crystal	symmetry	system	theory	theoretical energy gap [eV]	observed
CoBa2PO6	Fm-3m	spins alternating (001) planes	LDA	0.0	-
Ge4SeTe3	Cm	-3.6% biaxial strain in the (001) plane, other dimensions held	r²SCAN	0.3	-
HfTi3Si2Ge2	Pm	+1.5% uniaxial strain along [001]	PBEsol	0.0	-
C6H14N4O4Te2	P-1	-	rVV10	1.4	-
AgCuAsO3	Pc	-	evGW@r²SCAN	2.2	-
Ca3BaS4	Cmmm	-	DD-PBE0	3.5	-
Se	C2/c	+0.5% biaxial strain in the (001) plane	LC-ωPBE	6.7	unstrained Se (trigonal): band gap 1.8 eV (300 K, direct)
GaIn2RbI4	P2/m	-	MN15	3.2	-